DFT results

Task: estimate the DFT (PBEsol) result for TaVIr6Al4 (space group I4/mmm, no. 139) (uniaxial strain ∥ [001]: +1.2%) (remark: without LO-TO splitting).
Answer: highest Γ-point phonon frequency 394 cm⁻¹

Q: What does hybrid DFT (HSE06) give for TaMoSi3C5 (space group R3m, no. 160)?
A: The D(E) averaged from about 0.2 eV below to about 0.2 eV above EF is 0.248 states/eV per atom.

Q: What does PET-OMat-S+D3(BJ) (machine-learned potential) give for Al3BN2P2 (space group P-4m2) (remark: without LO-TO splitting)?
A: The highest Γ-point phonon frequency is 717 cm⁻¹.

Q: What does hybrid DFT (HSE06) give for Ti3Ru (space group Immm)?
A: The ΔHf is -0.50 eV per atom.

Q: What does HISS give for MoSbBi (space group I4/mmm, no. 139) (biaxially strained by +1.5% in the (001) plane, cell otherwise fixed)?
A: The calculated bandgap is 0.00 eV.

Task: estimate the hybrid DFT (HSE06) result for ScInF4 (space group C2/c).
Answer: calculated bandgap 3.66 eV

Task: estimate the DFT (PBEsol) result for GaAl2As3 (space group P31m, no. 157).
Answer: bulk modulus K 71 GPa

Q: What does DFT (r2SCAN) give for Mg3Sc3Pt2 (space group P-62m, no. 189)?
A: The intrinsic resistivity at 300 K is 36.5 uOhm cm.

Q: What does DFT (r2SCAN) give for In2GaBAs4 (space group Pmm2, no. 25)?
A: The ΔHf is -0.15 eV per atom.

Q: What does DFT (PBEsol) give for MgScRuCu (space group F-43m) (remark: without LO-TO splitting)?
A: The highest Γ-point phonon frequency is 301 cm⁻¹.

Q: What does DFT (r2SCAN) give for Al5P4Sb (space group Imm2, no. 44) (remark: without LO-TO splitting)?
A: The highest Γ-point phonon frequency is 445 cm⁻¹.

Q: What does hybrid DFT (HSE06) give for TlSbTeO6 (space group P312, no. 149)?
A: The calculated bandgap is 2.88 eV.